Simulation summary

Ti3Co2Cu (space group P4/mmm, No. 123) | rMS-RPBEl (remark: doubtful: it includes the strain energy of another functional's geometry) | formation enthalpy: -0.35 eV per atom
CaCdAg4 (space group F-43m, No. 216) | DFT (LDA) | electronic DOS in a window of about ±0.2 eV centered on the Fermi energy: 0.524 states/eV per atom
Zn2CdHgS3Se (space group Amm2, No. 38), (100) biaxial strain, ε = +2.25% | hybrid DFT (HSE06) | lattice parameter a: 3.947 Å | unit cell dimension b: 8.265 Å | lattice constant c: 11.83 Å | mass per unit volume: 5.328 g/cm3 | average distance from each atom to its closest neighbor: 2.451 Å | shortest Hg–neighbor distance in the first coordination shell: 2.594 Å
KCuF2 (space group I-42d, No. 122) | PET-MAD-S 1.6+D3(BJ) (machine-learned potential) | atomic volume: 15.1 Å³/atom
Ag2CdSiSe2Te2 (space group C2, No. 5) | SevenNet-0+D3(BJ) (machine-learned potential) | formation enthalpy: -0.21 eV per atom
FePd2Cu (space group P4/mmm, No. 123), +0.75% uniaxial strain parallel to [001] | HISS (remark: doubtful: it relaxed to a cell whose proportions differ from the given one's by over 8%) | electronic DOS in a window of about ±0.2 eV centered on the Fermi energy: 0.201 states/eV per atom | spin polarization near E_F: -10.36 % | largest atomic spin magnetic moment: 3.638 μB | uniaxial stress (tension positive): 3.498 GPa
Ti2NbC (space group C2/m, No. 12) | MACE-MPA-0 (machine-learned potential) (remark: without LO-TO splitting) | maximum zone-center phonon frequency (no LO-TO splitting): 599 cm⁻¹
Mn2FeSi (space group P4/mmm) | DFT-PBEsol | polycrystalline P-wave velocity: 7.483 km s⁻¹ | isotropic aggregate V_S: 4.066 km s⁻¹ | Debye temperature from elastic wave velocities: 614.3 K
Ag2Cu3Al3 (space group R32) | OFR2 (remark: doubtful: it includes the strain energy of another functional's geometry) | formation enthalpy: -0.04 eV per atom
Cu2AlGaSTe3 (space group P1, No. 1) | DFT (LDA) | hole effective mass m_h* harmonically averaged over directions: 0.218 mₑ
BaSrPBr (space group R3m, No. 160) | DFT-PBEsol (remark: doubtful) | ⟨ε_∞⟩: 5.855 | zero-frequency electronic refractive index (directional average): 2.420
SrNiBr6 (space group R-3m, No. 166) | DFT (LDA) (remark: doubtful: it relaxed to a cell whose proportions differ from the given one's by over 8%) | atomic volume: 25.8 Å³/atom